Formula; Space group; System; Functional; Remark; Result
AlInCu; -; (110)-oriented film, about 9 Å thick, with Tl for the outermost In; PBEsol; doubtful; density of states within about 0.2 eV of the Fermi level 0.467 states/eV per atom
AlGaIn₂As₄ (010) surface; Cm; 10.5 Å film; LAK; doubtful: it includes the strain energy of another functional's geometry; surface energy 0.65 J/m2
CrPSe₄; C2/m; freestanding sheet, 2 layers; rev-vdW-DF2; -; work function 5.38 eV
Mg₂AsI; P3m1; Mg-site Li (3-fold site), under -0.75% of biaxial strain in the (0001) plane (on the ordered crystal's own axes), 1 in 18; PBEsol; -; substitution energy 0.94 eV
L10 AuPd (110) surface; -; 12.0 Å film; EAM (force field); -; surface energy 1.32 J/m2
Fe₂Li₂PAs; P4mm; -; PBEsol; -; "density of states within about 0.4 eV of the Fermi level 0.555 states/eV per atom; spin polarisation near the Fermi level -12.50 %; largest spin moment on one atom 0.129 μB"
C₃Si; R3m; -; PBE; -; volume 8.2 Å³/atom
AlGa₄PAs₄ (100) surface; Imm2; 8.0 Å film; PBEsol+D3; doubtful: it includes the strain energy of another functional's geometry; surface energy 0.96 J/m2
chalcopyrite zinc germanium diarsenide; -; As-site P, 1 in 16; PBEsol; doubtful: the k-points may have missed a band edge, or a crossing of bands; calculated gap between filled and empty levels 0.025 eV
GeSi₃ (100) surface; Pmn2₁; 3.9 Å film, hydrogen-capped; r2SCAN; -; "distance between the film's outermost nuclei other than H 1.931 Å; shortest distance between two atoms other than H 2.335 Å"
WTiGe; P6̄2m; -; PBEsol; -; "density of states within about 0.2 eV of the Fermi level 0.884 states/eV per atom; shear modulus (Hill average) 73.89 GPa; Young's modulus (Hill average) 197.7 GPa; elastic constant C11 312.6 GPa; elastic constant C12 186.1 GPa; elastic constant C13 145.5 GPa"
Nb2CN; R-3m; (10-10) surface, 5.4 Å film; PBE; -; work function 3.92 eV
AuPt₃ (111) surface; Pm3̄m; 11.6 Å film; PBE; -; calculated band gap 0.00 eV
Sb4Se3STe2; Pm; -; r2SCAN+D4; -; electron effective mass 0.77 m_e
MgCd5S3Te3; Pm; Al substituting for Cd (site 4 of 5), 20% Al; PBEsol+D3(BJ); -; "calculated widest gap near the Fermi level 0.597 eV; calculated gap between filled and empty levels 0.000 eV"
MoSi; P2₁3; Si-site Ga, 6.25% Ga; r2SCAN; doubtful: the average over energy may be far from the value at the Fermi level itself, and can even change the other way; density of states within about 0.4 eV of the Fermi level 0.610 states/eV per atom
In2SeS; Cm; -; PBEsol+D3(BJ); -; calculated band gap 1.15 eV
costibite cobalt sulfoantimonide (100) surface; Pmn2₁; 3.6 Å film; PBE; -; ionization potential 4.84 eV
CoWSi (100) surface; Pnma; 12.0 Å film; PW91; doubtful: it includes the strain energy of another functional's geometry; surface energy 3.08 J/m2
Bi₂Li₉Sb; Immm; -; PET-OMAD-S+D3(BJ) (machine-learned potential); -; volume 16.4 Å³/atom
WMoO4; P-6m2; Hf substituting for W, 1 in 4; LDA; -; "net spin moment of the cell 0.000 μB; largest spin moment on one atom 0.000 μB"
Ga2In3As5; R3m; -; r2SCAN; -; volume 26.2 Å³/atom
SnZnCdGeO₆; R3; -; PBE; -; energy of mixing from CdZnSn2O6 and CdZnGe2O6 in the R3 structure 15.72 meV/atom
SO₆I₂; C2/c; freestanding sheet, 1 layer; PBE+D3(BJ); -; cleavage energy 0.23 J/m2